Computed values

Within r2SCAN+rVV10, the reaction Si-N + H2S → Si-SH + H-N of one molecule with one Si-N bond in Si3N4 (amorphous) (scission of a representative 1.74 Å bond, with 4 N around the attacked silicon and 3 Si around the leaving nitrogen, whose other bonds lie 109° and 130° from it) (remark: this method missed its lab check on reaction energies; a learned potential made the glass; other bonds change too; the attacked bond doesn't fully break) is found to have an E(product) − E(empty glass) − E(free molecule) of 2.67 eV.

Within ωB97M-V/C-PCM//B3LYP-D4, the aqueous cleavage of the Sn-O bond of Sn(CH3)(OH)2-OSn(OH)2CH3 (a cluster model of a tin-oxo resist) by HF (3 further explicit waters, etchant at 1 mol/L, a path on which the metal first binds the new group) (remark: this method missed its lab check; includes the metal's uptake of water; the metal may hold too few waters; forms with a further bridge, which can be much lower, were left out) is found to have a G_rel of intermediate 3 (bond intact, new non-H2O ligand on metal, zero at separated reactants, 25 °C) of -24.7 kJ mol⁻¹ and a Gibbs energy ΔG of the post-reactive complex relative to the reactants at infinite separation (25 °C) of -21.5 kJ mol⁻¹.

the first transition state in the aqueous oxidation of the Si-Ge bond of Si(GeH3)2F-GeH3 (a cluster model of SiGe) by H2O2 (3 further explicit waters, etchant at 1 mol/L, multistep oxidation; at this point: Si-O forms and H transfer) was studied in B3LYP-D4/C-PCM, where its internuclear distance of the scissile Si–Ge bond to the leaving group equals 2.404 Å, its imaginary-mode frequency νi (magnitude) equals 444 cm-1, its bond-forming Si–O distance equals 2.025 Å and its angle between the forming bond and the leaving-group bond equals 85 deg.

the gas-phase reaction Hf(tBu)(OMe)3 → HfH(OMe)3 + Me2C=CH2 was studied in transition-state theory on CCSD(T)//PBE0-D3(BJ) (remark: not checked against measurements), where its log10[k∞(200 °C)/s⁻¹] equals -4.1, its log10[k∞(300 °C)/s⁻¹] equals -1.0 and its log10[k∞(400 °C)/s⁻¹] equals 1.2.